Within DFT-r2SCAN, NbTe₂ in Pa3̄, No. 205 (remark: doubtful: it includes the strain energy of another functional's geometry) is found to have a relative energy (octahedral 1T polymorph taken as zero) of 343.5 meV/atom.
Within DFT (LDA), PtS₂ in P6₃/mmc, No. 194 (remark: doubtful: it includes the strain energy of another functional's geometry) is found to have a relative energy (octahedral 1T polymorph taken as zero) of 554.6 meV/atom.
CrSe₂ in Fd3̄m, No. 227 was studied in DFT (LDA) (remark: doubtful: it includes the strain energy of another functional's geometry), where its relative energy (octahedral 1T polymorph taken as zero) equals 35.54 meV/atom.
Within revTPSS, HfSe₂ in P6₃/mmc, No. 194 (remark: doubtful: it includes the strain energy of another functional's geometry) is found to have a relative energy (octahedral 1T polymorph taken as zero) of 174.6 meV/atom.
ZrTe₂ in Pa3̄, No. 205 was studied in DFT-r2SCAN (remark: doubtful: it includes the strain energy of another functional's geometry), where its relative energy (octahedral 1T polymorph taken as zero) equals 300.1 meV/atom.
SnSe₂ in Pa3̄, No. 205 was studied in PBE+D3(BJ), where its relative energy (octahedral 1T polymorph taken as zero) equals 199.3 meV/atom.
Within DFT-PBE, HfS2 in P63/mmc (remark: doubtful: it includes the strain energy of another functional's geometry) is found to have a relative energy (octahedral 1T polymorph taken as zero) of 229.8 meV/atom.
Within SevenNet-l3i5 (machine-learned potential), CrS2 in I-42d (remark: doubtful: it includes the strain energy of another functional's geometry) is found to have a relative energy (octahedral 1T polymorph taken as zero) of 181.5 meV/atom.